Simulation summary

Compound & Space group & System & Functional & Remark & Result & expt. \\
\hline
LuB12 & Fm-3m & - & r2SCAN & - & lattice constant a 7.442 Å & a = 7.464 Å (UB12 type) \\
reaction Ru(C6H6)(tmm)* → Ru(tmm)* + C6H6* on Ru(0001) & - & tmm: trimethylenemethane & rev-vdW-DF2 & this method puts whole depositions too far uphill & reaction energy (each species adsorbed separately) -2.85 eV & - \\